DFT results

An O atom (bonded to 1 In and 2 Ga; 3.21 Å from the defect) at interstitial H (charge -1; as H on metal; nearest metals In at 1.8 Å, In at 2.1 Å, Zn at 2.9 Å, In at 3.4 Å and In at 3.5 Å) in InGaZnO4 (amorphous, low density, 5.53 g/cm³) was studied in r2SCAN (remark: not checked against measurements; a learned potential made the glass; usually not the lowest form at this charge; without the cell's charged background, about 0.2 eV higher per unit of positive charge; with the core hole its sign may differ), where its initial-state contribution to the O 1s binding energy shift from the average over O atoms in the defect-free film equals -0.05 eV and its initial-state O 1s core-level binding energy shift relative to the same atom in the defect-free structure equals -0.11 eV.

Within transition-state theory on r2SCAN+rVV10 with PBEsol's prefactor, a lone Rh adatom at a square-microfaceted A step on Ru(0001) (remark: this method missed its lab check on barriers; the slab's magnetism may be an artefact) is found to have a terrace site-to-site jump frequency per path at 25 °C of 9200 s⁻¹, a terrace site-to-site jump frequency per path at 100 °C of 490000 s⁻¹, a terrace site-to-site jump frequency per path at 250 °C of 4.5e+07 s⁻¹ and a terrace site-to-site jump frequency per path at 400 °C of 5.5e+08 s⁻¹.

A C atom (in C4F6; bonded to F and 2 C, and to Si of the surface) of reacted hexafluorobutadiene (turned into C5H3F6 (with CH3 from the slab, on Si)) on α-cristobalite SiO2(101) surface with 4.9 Si-CH3 groups per nm² (coverage 0.61 per nm²) was studied in r2SCAN ΔSCF on r2SCAN+rVV10 geometries (remark: not checked against measurements; other products may be lower), where its core-level C 1s binding-energy shift (relative to C bonded to 2 C and F in gaseous C4F6) equals -1.81 eV, its initial-state part of the C 1s shift (relative to C bonded to 2 C and F in gaseous C4F6) equals -0.67 eV and its final-state (screening) part of the C 1s shift (relative to C bonded to 2 C and F in gaseous C4F6) equals -1.14 eV.

Hf_{Co} in hcp cobalt (space group #194) was studied in RPBE (remark: this method missed its lab check), where its change in defect formation energy at -1.5% volumetric strain under hydrostatic deformation equals 173 meV, its change in defect formation energy at +1.5% volumetric strain under hydrostatic deformation equals -168 meV, its E_f(ε) − E_f(0) for biaxial strain ε = -2% in the (001) plane equals 310 meV, its E_f(ε) − E_f(0) for biaxial strain ε = +2% in the (001) plane equals -292 meV, its ΔE^f (σ ∥ [100], ε = -1%) equals 43 meV and its ΔE^f (σ ∥ [100], ε = +1%) equals -42 meV.